According to GFN1-xTB (tight binding), SnSi2Ge3 in P3m1 has a K$_{0}$ of 69 GPa.

According to DFT (PBEsol), neutral F$_{\mathrm{i}}$ in tetragonal germanium (Ge) in I4$_{1}$/amd (biaxially strained by +1% in the (001) plane, cell of 32 atoms) has a displacement d$_{max}$ of the most displaced host atom of 0.041 Å.

At the DFT (r2SCAN) level, rhombohedral CuAg$_{3}$O$_{2}$ in R$\bar{3}$m shows a cell volume per atom of 17 Å^3/atom.

At the DFT (PBE) level, rock-salt tin monophosphide(001) (thickness t = 5.6 Å) shows an electronic density of states near the Fermi level (within about 0.2 eV) of 0.357 states/eV per atom.

According to DFT (PBE), trigonal AlGaN$_{2}$(11$\bar{2}$0) in P3m1 (thickness t = 6.3 Å) has an ionisation energy of 5.8 eV.

According to DFT (PBEsol), CuIrAl in Pmmm has an a of 2.781 Å, a b of 4.107 Å and a length of lattice vector c of 4.218 Å.

According to DFT (PBEsol), F$_{\mathrm{O}}$ in monoclinic GeSiN$_{2}$O in Cc (1/6 substitution) has a substitutional energy of 1.4 eV.

According to DFT (PBEsol), trigonal Au$_{2}$Ag(11$\bar{2}$0) in P$\bar{3}$m1 (thickness t = 5.8 Å) has a surface energy of 1.2 J/m^2.